Calculated properties

The etch step COF2(g) → COF (on 1 Ge) + F (on 1 Ge) (COF2 breaking its C-F bond) on bare Ge(111), with adatoms and rest atoms (2×2) (1.66 nm² cell) was studied in r²SCAN+rVV10 (remark: not checked against measurements), where its reactant adsorption energy (negative if bound) equals -0.26 eV and its reaction energy from separated reactants to product equals -1.57 eV.

A substrate-free layer, 1.24 nm thick, parallel to the (010) plane of orthorhombic TiSi2 (titanium disilicide) in No. 70 (with a the shortest axis and c the longest, 18 atomic layers, both faces Si-terminated and cut 0.72 Å above the next Ti layer, with 4.9 F atoms/nm² adsorbed in an ordered layer on the top face, 300 K, current along [100], by projection on atomic spheres) was studied in DFT-r2SCAN, where its relative contribution of atomic layer 18 from the top (silicon) to the ballistic conductance equals 3.0 %.

Within binary-encounter-Bethe (BEB) theory on Hartree-Fock orbitals with an ωB97M-V threshold, gaseous Te(NHMe)(NEtMe) (name: (ethylmethylamido)(methylamido)tellurium) (remark: not checked against measurements) is found to have a total ionization cross section at an incident electron energy of 50 eV of 19.3 Å², a total ionization cross section at an incident electron energy of 70 eV of 20.2 Å², a total ionization cross section at an incident electron energy of 100 eV of 19.5 Å², a total ionization cross section at an incident electron energy of 200 eV of 15.2 Å², a total ionization cross section at an incident electron energy of 500 eV of 8.82 Å² and a total ionization cross section at an incident electron energy of 1000 eV of 5.32 Å².

Within rev-vdW-DF2, AlClF2(ads) → AlF2(ads) + Cl(ads) on Al-terminated Ni2Al3(10-11) (remark: this method puts whole depositions too far uphill) is found to have a reaction energy relative to isolated adsorbed species, without coadsorbate interactions of 0.17 eV.

Within PBEsol ΔSCF on HSE06 geometries, an added N atom (bonded to 1 O at 1.43 Å, 1 Si at 1.83 Å and 2 In at 2.12 to 2.13 Å; 1.9 Å into the amorphous InGaZnO4 from the interface) at an O vacancy with 2 N in place of 2 O beside it (charge +2; 1.1 Å into the amorphous InGaZnO4 from the interface) in a stack of bilayer of a-SiO2 on top of a-InGaZnO4 (remark: atoms' shifts narrowly missed their lab check; one small model of the interface; includes a wider rearrangement of the stack; an unsure alignment) is found to have a N 1s core-level binding energy referenced to the a-InGaZnO4 VBM (calibrated against one experimental line) of 397.78 eV.

Within binary-encounter-Bethe (BEB) theory on G0W0 levels//ωB97X-D3(BJ), gaseous WCl3Br2 (name: dibromotrichlorotungsten) (remark: not checked against measurements) is found to have an electron collisional ionisation rate coefficient in a Maxwellian plasma with kT_e = 2 eV of 6.4e-16 m³/s, an electron collisional ionisation rate coefficient in a Maxwellian plasma with kT_e = 3 eV of 5.5e-15 m³/s, an electron collisional ionisation rate coefficient in a Maxwellian plasma with kT_e = 5 eV of 3.6e-14 m³/s and an electron collisional ionisation rate coefficient in a Maxwellian plasma with kT_e = 10 eV of 1.8e-13 m³/s.

A Se(O) center in baddeleyite-type hafnia (charge +1, spin 1/2, on the O site with 3 Hf at a mean 2.08 Å, about C1 symmetry, nucleus: O with 4 Hf at 2.17 to 2.27 Å, 2.81 Å from the atom with the most spin) was studied in r²SCAN on HSE06 geometries (remark: this charge is never the stable one; in a test radical the isotropic part was over 25% off the all-electron value), where its isotropic hyperfine interaction with the oxygen-17 nucleus equals -29.1 MHz and its anisotropic part b of the ¹⁷O hyperfine interaction (A∥ = a_iso + 2b) equals -10.0 MHz.

The N(O)-Si(Hf) complex in zircon-type hafnium orthosilicate (charge 0, spin 1/2, about Cs symmetry, nucleus: Si with 5 O at 1.80 to 2.00 Å, 1 N at 1.93 Å and 1 Si at 2.61 Å, part of the defect, 1.93 Å from the atom with the most spin) was studied in DFT-HSE06 (remark: the isotropic part lacks core polarization), where its eigenvalue of A(²⁹Si) closest to zero equals 42.4 MHz, its intermediate-magnitude principal value of the ²⁹Si hyperfine tensor equals 43.2 MHz and its ²⁹Si HF tensor principal value A_ii (largest in magnitude) equals 46.1 MHz.

Y on Zr's site next to Y on Zr's site in ZrSiO4 in I41/amd (in its lowest form at each charge) was studied in HSEsol (remark: the spin is unsure; not checked against measurements), where its (−/0) acceptor level above the valence band equals 0.46 eV, its pressure coefficient of the (0/-1) transition level relative to the valence band maximum equals -2 meV/GPa and its pressure coefficient of the (0/-1) transition level relative to the conduction band, as depth below the CBM equals 27 meV/GPa.

Y migration by the vacancy mechanism in RuAl in Pm-3m (on Al's site, paired with a vacancy of Al) was studied in DFT-r2SCAN (remark: a structure wasn't relaxed in its final electronic state; in the lowest pair an atom of Ru has filled the Al vacancy and left its own site empty), where its Bader charge on Y in the most stable configuration equals 1.47 e, its m_Y, lowest-energy state equals 0 Bohr magnetons, its relaxation volume Ω_rel of the lowest-energy state equals 10.3 Å³, its minimum Y-Ru distance in the ground state equals 2.65 Å and its minimum Y-Al distance in the ground state equals 2.96 Å.

Within HSE06 on r²SCAN geometries, an In atom (bonded to 5 O; to 6 O without the defect; 2.33 Å from the defect) at an O vacancy (charge 0; the missing O was bonded to 3 In; nearest metals In at 1.9 Å, In at 2.0 Å, In at 2.3 Å, In at 2.5 Å and In at 3.4 Å) in amorphous form of In2O3 (remark: such values missed their lab check, which had only other elements; a learned potential made the glass; it may ionize in a larger cell; includes a lasting rearrangement of the glass; the sign means little, as η is near 1) is found to have a ¹¹⁵In quadrupolar coupling constant C_Q of 218 MHz.

Within r²SCAN+rVV10//rev-vdW-DF2, HCOOH* → HCO* + OH* on (CH3)3CN-precovered Mo(321) (3.0 (CH3)3CN/nm²) (1.67 nm² cell) (remark: the same calculation in rev-vdW-DF2 missed its lab check on clean surfaces' barriers; the layer has a lower arrangement that the search missed; counts from the reactant's rearranged layer; the top may be too high, as its layer is in a higher form than the reactant's; the search may have missed a lower arrangement of the layer; any barrier to entering the layer is left out) is found to have a transition-state energy relative to the gas-phase reactant of -1.28 eV.

H-terminated 4H-SiC(0001) (one H per top Si) with 3.1 H per nm² replaced by Br (0.98 nm² cell) was studied in r²SCAN+rVV10 (remark: on the hexagonally stacked one of this polytype's two terraces), where its mean QTAIM (Bader) atomic charge of added Br bonded to 1 Si equals -0.70 e and its mean Br-Si bond length for added bromine bonded to 1 Si equals 2.241 Å.

Within HSE06 on r²SCAN geometries, an O atom (bonded to 3 Ga; 3.19 Å from the defect) at interstitial H (charge +1; as a hydroxyl; nearest metals Ga at 2.5 Å, Ga at 2.5 Å, Ga at 2.6 Å, Ga at 2.8 Å and Ga at 2.8 Å) in amorphous Ga2O3 (remark: such values missed their lab check; a learned potential made the glass) is found to have a ¹⁷O C_Q of 4.30 MHz.

An In atom (bonded to 6 O at 2.11 to 2.28 Å) in a-In–Ga–Zn–O with cation ratio In:Ga:Zn = 10:1:1 (defect-free, quenched sample 6) was studied in LAK on r²SCAN geometries (remark: such values missed their lab check, which had only other elements; a learned potential made the glass), where its ¹¹⁵In quadrupolar coupling constant C_Q equals 167 MHz.

The reaction O-H* + O-Sn(NMe2)3* → (O)2Sn(NMe2)2* + HNMe2 (later ligand exchange; following O-H* + Sn(NMe2)4 → O-Sn(NMe2)3* + HNMe2; the grafted Sn is bonded to one O of the surface) on SiO2(101) (α-cristobalite, 4.9 single silanols/nm²) (1.63 nm² cell) was studied in RPBE//r²SCAN+rVV10 (remark: r2SCAN+rVV10 missed its lab check on barriers; a higher saddle may lie on the way; the saddle covers only a later part of the step), where its activation energy E_a equals 0.42 eV and its overall ΔE‡ including the desorption step (greatest rise from any state to any that follows it) equals 0.42 eV.

the reaction SiHCl3* → SiHCl2* + Cl* on Ni/Si-terminated NiSi(111) precovered with 1.7 CH2CHCH2 per nm² (1.16 nm² cell) was studied in r²SCAN+rVV10//rev-vdW-DF2 (remark: the same calculation in rev-vdW-DF2 missed its lab check on clean surfaces' barriers; the saddle is mainly another motion than the bond's breaking), where its reaction barrier measured from the adsorbed reactant equals 0.16 eV, its E_a of the reverse step, with the products adsorbed apart as the reference equals 1.80 eV and its coverage-induced shift of the transition-state energy from its clean-surface value, both relative to the gas phase equals -0.58 eV.

Li on Al's site in alpha-Al2O3 in R-3c (net spin 1 μB at charge +1 and 0 μB at charge 0) was studied in DFT-r2SCAN (remark: the spin is unsure; from an extrapolated curve; such values missed their lab check), where its E_rel (q = +1, from the q = 0 geometry) equals 0.80 eV and its HR factor, q = +1, starting at the q = 0 geometry equals 12.

Within DFT-r2SCAN, a Ga atom (bonded to 4 O; 3.77 Å from the defect) at an O vacancy (charge 0; the missing O was bonded to 1 In and 2 Ga; nearest metals In at 1.3 Å, Ga at 1.6 Å, In at 3.5 Å, Ga at 3.5 Å and Ga at 3.5 Å) in amorphous InGaO_x (In/Ga = 1/1) (remark: such values missed their lab check; a learned potential made the glass; includes a lasting rearrangement of the glass) is found to have a ⁷¹Ga quadrupolar coupling constant C_Q of 9.5 MHz and an asymmetry parameter η of the electric field gradient tensor of 0.75.

A Pd(Ga) center in cubic gallium(III) phosphide (charge 0, spin 3/2, about Td symmetry, nucleus: Ga with 4 P at 2.36 Å, 7.7 Å from the atom with the most spin, mean of 12 alike) was studied in DFT-HSE06 (remark: the ground state is unsure; the isotropic part lacks core polarization), where its isotropic hf interaction constant a of ⁶⁹Ga equals 3.44 MHz and its Ga-69 dipolar hyperfine constant A_dip (A∥ = A_iso + 2A_dip) equals 0.52 MHz.

loss of CH3 from adsorbed AlH(CH3)2, giving AlH(CH3)* and CH3*, on Al-terminated Al3Ta(110) already carrying 8.6 CH3O per nm² (1.4 nm² cell) was studied in RPBE//rev-vdW-DF2 (remark: the surface itself rearranges; the layer rearranges into a lower form than its reference; an adsorbed state may be short-lived; the layer rearranges into a higher form than its reference, and a lower one may exist; the layer has a lower arrangement that the search missed; only an estimate, as no saddle converged), where its E_a of the reverse step, with the products adsorbed apart as the reference equals 1.15 eV.

InAlP2:Be (P-4m2, [Be] = 3.4×10²⁰ cm⁻³, 3.12% of Al sites) (ordered alloy, periodic array of neutral dopants, at the undoped r2SCAN lattice, no spin-orbit coupling) was studied in DFT-r2SCAN (remark: not checked against measurements), where its VBM position above E_F equals 0.149 eV and its height of the conduction-band minimum (CBM) above the Fermi energy equals 2.054 eV.

Within harmonic transition-state theory on r²SCAN+rVV10//rev-vdW-DF2, the decomposition of surface-bound CH3OH to surface-bound CH2OH and H on Ru(0001) with 2.0 coadsorbed CH2CHCHCH2 per nm² (1.02 nm² cell) (remark: the same calculation in rev-vdW-DF2 missed its lab check on clean surfaces' barriers; any barrier to entering the layer is left out) is found to have a log10 of the reactive sticking coefficient at 300 °C, neglecting site blocking by the layer of -3.5.

Within DFT-HSE06, interstitial C near the interface of Al2O3 on 4H-SiC(0001) (1.1 Å into the amorphous Al2O3 from interface 1, the Si face, (0001), of 4H-SiC against Al2O3, bonded to 1 Al + 2 O at charge +2, bonded to 3 Al + 1 O at charge -2) (remark: one site in one model; includes a wider rearrangement of the stack; this method missed its lab check; includes rebonding) is found to have an E_opt(+1 → 0) above E_V of 4H-SiC of 3.03 eV, a relaxation energy after the vertical transition from charge +1 to 0 of 1.46 eV, an E_opt(0 → +1) above E_V of 4H-SiC of -0.19 eV, a relaxation energy after the vertical transition from charge 0 to +1 of 1.77 eV and a 1D configuration coordinate offset ΔQ, charge states +1/0 of 7.4 amu^½ Å.